| Compound | Theory | Remark | log10 k_fwd (s⁻¹) at 200 °C | log10 k_fwd (s⁻¹) at 300 °C | log10 k_fwd (s⁻¹) at 400 °C | log10 of the backward rate constant in site⁻¹ s⁻¹ at 300 °C and unit coverages |
|---|---|---|---|---|---|---|
| dissociation of adsorbed SiH2OH into adsorbed SiHOH and H on Mo(110) | harmonic transition-state theory on r²SCAN+rVV10//rev-vdW-DF2 | the same calculation in rev-vdW-DF2 missed its lab check on barriers | 12.9 | 13.0 | 13.1 | 8.4 |
| surface reaction CNH_ads → NH_ads + C_ads over Ru(10-15) | harmonic transition-state theory on RPBE//rev-vdW-DF2 | - | 1.8 | 3.8 | 5.2 | 3.5 |